According to HSE06 (relaxed in HSE06), one N atom replacing one O atom in a-InGaZnO4 at a reduced density of 5.53 g/cm³ (site mean, E_F set to the CBM, μ values = ½E(N2) and ½E(O2)) (remark: a learned potential made the glass; not checked against measurements, and a related check on crystals missed) has an E^f (q = +1) of 5.51 eV, an E^f (q = 0) of 4.67 eV and an E^f (q = -1) of 3.73 eV.
According to rev-vdW-DF2, RuO3(OH) on Ru(0001) (remark: this method missed its lab check; some starts fell apart, so it may be short-lived) has an energy of formation from Ru(s), H2O(g) and H2(g) of 0.99 eV.